First-principles data

crystal & case & functional & remark & adsorption energy before reaction (negative if bound) [eV] & reaction energy (from the separated reactants to the separated products) [eV] \\
\hline
OH-terminated α-cristobalite SiO$_{2}$(101), 4.9 single SiOH/nm² & reaction O-HfCl3* + AcOH → O-HfCl2(OAc)* + HCl (co-reactant's ligand exchange; following O-H* + HfCl4 → O-HfCl3* + HCl; the grafted Hf is bonded to one O and one OH of the surface), periodic surface cell, 1.63 nm² & HSE06-D3(BJ)//r²SCAN+rVV10 & not checked against measurements & -1.24 & -0.27 \\